Within SCAN, In$_{3}$GaP$_{4}$ in P$\bar{4}$3m, #215 is found to have an energy relative to the composition-weighted average of InP and GaP in their F$\bar{4}$3m forms of 20.13 meV atom⁻¹.
Within DFT (PBE), L12 Ni$_{3}$Ga(111) (d$_{slab}$ = 8.3 Å) is found to have a density of states within about 0.2 eV of the Fermi energy of 0.986 states/eV per atom, a spin polarization around the Fermi energy of -45.60 % and a maximum site-projected spin moment of 0.305 μ_B.
Within DFT (r2SCAN), the (11-20) facet of Cs2TiPCl in P-6m2 (film thickness 4.3 Å) is found to have a total magnetic moment per atom of 0.40 Bohr magnetons per atom.
A neutral Vac$_\text{Hf}$ center in HfZrTiSe$_{6}$ in P3m1, #156 (36-atom supercell, elemental reference states) was studied in PBE+D3(BJ), where its energy of formation equals 6.84 eV.